Simulation summary

We ran HSE06 on NaAg$_{2}$AlF$_{6}$ (Fm-3m) and found that its calculated band gap E$_{g}$ is 4.40 eV. We ran r2SCAN+U on CsTiF$_{4}$ (Pmna) and found that its calculated band gap E$_{g}$ is 2.18 eV.